Ca$_{9}$Ag$_{18}$Cd$_{2}$Ga$_{16}$ (Cm, no. 8), middle pair
functional: WC
density of states within about 0.4 eV of the Fermi level: 0.484 states/eV per atom

FeCo$_{3}$ (R$\bar{3}$m, no. 166), neutral cobalt vacancy (next to 12 Co), 36-atom cell
functional: PBEsol
mean outward shift of the defect site's first shell of neighbours: -0.023 Å
largest shift of a host atom: 0.043 Å

TiPt$_{5}$P (P4/mmm, no. 123), neutral antisite titanium on the phosphorus sublattice, 28-atom cell, from the pure elements
functional: PBEsol
defect formation energy: -0.23 eV

ZrTi$_{2}$C$_{3}$ (I4/mmm, no. 139), substitutional boron impurity at the carbon site (next to 2 Ti and 4 Zr), 1 in 15
functional: PBEsol
substitution energy: 1.23 eV

CuCdAlTe$_{3}$(010) (Cm, no. 8), 6.5 Å film
functional: HSE06
electron affinity: 3.91 eV

Tl$_{2}$SiSe$_{3}$ (P$\bar{1}$, no. 2), neutral antisite selenium on the thallium sublattice (8-fold site), 36-atom cell
functional: PBEsol
remark: doubtful
net spin moment of the cell: 0.333 μB
largest spin moment on one atom: 0.093 μB

Rb2CuAuCl6 (I4/mmm), (100) surface, 7.0 Å film
functional: r²SCAN+D3(BJ)
surface energy: 0.26 J/m²

YZr$_{2}$N$_{3}$ (P$\bar{3}$m1, no. 164), substitutional tin impurity at the zirconium site, 1 in 8
functional: r2SCAN
density of states within about 0.4 eV of the Fermi level: 0.280 states/eV per atom

La$_{2}$Zn$_{3}$GaGe$_{4}$ (C222, no. 21), substitutional barium impurity at the lanthanum site, 1 in 6
functional: MACE-MPA-0 (machine-learned potential)
substitution energy: 0.34 eV

SbTeSe (C2/m)
functional: PET-OMAD-S (machine-learned potential)
bulk modulus: 30 GPa

Cd2ZnTe3 (C2), (100) surface, 20.2 Å film
functional: r²SCAN+D4
ionization potential: 5.48 eV

MgGa2 (P63/mmc), (0001) surface, 13.6 Å film
functional: HISS
work function: 4.71 eV